First-principles data

cubic AlFe3 (Fm-3m) (-1% biaxial strain in the (001) plane) was studied in PBEsol (remark: without LO-TO splitting), where its highest optical phonon frequency at Γ equals 373 cm^-1. Within r2SCAN, tetragonal Ga2Os (I4/mmm) (remark: without LO-TO splitting) is found to have a highest optical phonon frequency at Γ of 271 cm^-1. Within PBEsol, tetragonal ZnTiSc2N (P4/mmm) (remark: without LO-TO splitting) is found to have a highest optical phonon frequency at Γ of 588 cm^-1. PtPd2Ga (P4/mmm) was studied in HSE06 (remark: without LO-TO splitting), where its highest optical phonon frequency at Γ equals 220 cm^-1. tetragonal Cd2SiS4 (I-42m) (+3% uniaxial strain along [100], other dimensions held) was studied in r2SCAN (remark: without LO-TO splitting), where its highest optical phonon frequency at Γ equals 522 cm^-1. Within PET-OMAD-S (machine-learned potential), orthorhombic CaCs2Se2 (Ibam) (remark: without LO-TO splitting) is found to have a highest optical phonon frequency at Γ of 271 cm^-1. NaBiTi2O6 (P4mm) was studied in PBEsol (remark: without LO-TO splitting), where its highest optical phonon frequency at Γ equals 790 cm^-1. monoclinic SnPbSSe (P2/m) (-1% uniaxial strain along [100]) was studied in GAM (remark: without LO-TO splitting), where its highest optical phonon frequency at Γ equals 185 cm^-1.